Crystal, Symmetry, Case, expt., Method, Remark, Magnetic moment per atom [μ_B/atom]
tetragonal Fe2Co3Pt7Ni2, "P4mm, tetragonal", -, -, PBEsol, -, 1.06
hexagonal Ca3TiCAs2, "P-6m2, hexagonal", -, -, r2SCAN, -, 0.00
MnFe2CoNi8, Pmmm, -, -, LDA, -, 1.18
tetragonal Sr2MnSnO6, "P4/mmm, tetragonal", -, -, PBEsol, not the ground state, 0.30
rhombohedral PdNi, "R-3m, rhombohedral", -, -, r2SCAN, -, 0.59
NiHgF3, Pm-3m, -, -, r2SCAN, -, 0.50
B2 CoFe, -, -1% axial strain in the [110] direction, "unstrained CoFe (CsCl type (B2), Pm-3m): saturation moment per atom = 2.35 μB (atomically ordered)", RPBE, -, 2.32
monoclinic Nb4MnC2S4, "P2/m, monoclinic", -, -, PBEsol, -, 0.14